Computed values

crystal & space group & theory & remark & E$_f$ [eV atom⁻¹] \\
\hline
P4N6O & Pnnm & DFT-PBEsol & - & -0.64 \\
Co3Ni2AgIn2 & R3m & optB88-vdW & doubtful: it includes the strain energy of another functional's geometry & 0.31 \\
Au3Ag4Cu2Bi3 & P3m1 & DFT-HSE06 & - & 0.17 \\
NiReS4 & Cmmm & RPA@r²SCAN & - & -0.22 \\
Sc$_3$RhCu$_2$Ge$_3$ (scandium rhodium copper germanide) & Amm2 & DFT-PBEsol & - & -0.80 \\
perovskite KMgF$_3$ & Pm-3m & TPSS & - & -3.29 \\
KHCl$_2$ & R-3m & DFT-PBEsol & - & -1.32 \\
YIr$_3$Si$_2$ (yttrium iridium silicide) & P6/mmm & PET-OMat-S (machine-learned potential) & - & -0.92 \\